First-principles data

Compound & Space group & Method & Result \\
\hline
PaCa$_2$H$_8$ & Immm & r²SCAN & average Bader charge of Ca 1.49 e; average Bader charge of Pa 2.10 e; average Bader charge of H -0.64 e \\
C$_4$H$_8$Br$_2$CdN$_8$ & P2$_1$/c & r2SCAN+rVV10 & average Bader charge of Cd 1.21 e; average Bader charge of C 1.79 e; average Bader charge of N -1.37 e; average Bader charge of H 0.48 e; average Bader charge of Br -0.63 e \\
SiO$_2$ & Pmma & r²SCAN & average Bader charge of Si 3.38 e; average Bader charge of O -1.69 e \\
Ga$_2$Cu$_4$Sc$_3$ & C2/m & r²SCAN & average Bader charge of Sc 1.57 e; average Bader charge of Cu -0.84 e; average Bader charge of Ga -0.68 e \\
elpasolite-type GaNaK$_2$F$_6$ & Fm-3m & r²SCAN & average Bader charge of K 0.90 e; average Bader charge of Na 0.90 e; average Bader charge of Ga 2.19 e; average Bader charge of F -0.82 e \\
BeTa$_2$ & I4/mcm & r²SCAN & average Bader charge of Ta 0.20 e; average Bader charge of Be -0.40 e \\
Sn$_2$Ga$_4$Sr$_3$ & C2/m & r²SCAN & average Bader charge of Sr 1.38 e; average Bader charge of Ga -0.56 e; average Bader charge of Sn -0.94 e \\
CuDy2Ge6 & Amm2, #38 & r²SCAN & average Bader charge of Dy 1.54 e; average Bader charge of Cu -0.39 e; average Bader charge of Ge -0.45 e \\
MgSrBaSbP & Cmc2$_1$ & r2SCAN+rVV10 & average Bader charge of Ba 1.33 e; average Bader charge of Sr 1.38 e; average Bader charge of Mg 1.53 e; average Bader charge of Sb -2.09 e; average Bader charge of P -2.15 e \\
K4U3TiN8 & C2 & r²SCAN & average Bader charge of K 0.78 e; average Bader charge of U 2.40 e; average Bader charge of Ti 2.00 e; average Bader charge of N -1.54 e \\
CuBaS$_2$ & P4/nmm & r²SCAN & average Bader charge of Ba 1.49 e; average Bader charge of Cu 0.59 e; average Bader charge of S -1.04 e \\
InAgY & P-62m & r²SCAN & average Bader charge of Y 1.65 e; average Bader charge of Ag -1.23 e; average Bader charge of In -0.43 e \\
GaAu$_6$Ag & Amm2 & r²SCAN & average Bader charge of Ag 0.22 e; average Bader charge of Au -0.14 e; average Bader charge of Ga 0.64 e \\
double perovskite IrZnLa$_2$O$_6$ & - & r²SCAN & average Bader charge of La 2.16 e; average Bader charge of Zn 1.38 e; average Bader charge of Ir 1.68 e; average Bader charge of O -1.23 e \\
Al$_{13}$Mg$_7$ & P-3m1 & r²SCAN & average Bader charge of Mg 1.51 e; average Bader charge of Al -0.81 e \\
CrMnMg$_6$O$_8$ & P4/mmm & r2SCAN+U & average Bader charge of Mg 1.75 e; average Bader charge of Mn 1.48 e; average Bader charge of Cr 1.39 e; average Bader charge of O -1.67 e \\